Simulation summary

- Si-terminated CoSi2(111) surface with one Si atom at 1.5 Å depth replaced by Pd, off-site relaxation of Pd: rev-vdW-DF2 height of Pd above the clean surface's top atoms 0.64 Å, displacement of Pd from the lattice site 2.10 Å, distance from Pd to the nearest Si 2.36 Å, distance from Pd to the nearest Co 2.59 Å, Bader charge of Pd -0.54 e, largest displacement of a host atom 0.18 Å
- Pd in place of one Si atom 1.6 Å below the Ni/Si-terminated NiSi(010) surface, axes b < a < c: rev-vdW-DF2 (remark: a host atom moved far off its site) height of Pd above the clean surface's top atoms -1.29 Å, displacement of Pd from the lattice site 0.62 Å, distance from Pd to the nearest Si 2.34 Å, distance from Pd to the nearest Ni 2.48 Å, Bader charge of Pd -0.52 e, largest displacement of a host atom 1.39 Å
- substitutional Pd (Si site, 4.2 Å deep) in Si-terminated RhSi(011) (MnP prototype), indexed with b < a < c: rev-vdW-DF2 height of Pd above the clean surface's top atoms -4.22 Å, displacement of Pd from the lattice site 0.24 Å, distance from Pd to the nearest Si 2.43 Å, distance from Pd to the nearest Rh 2.60 Å, Bader charge of Pd -0.42 e, largest displacement of a host atom 0.38 Å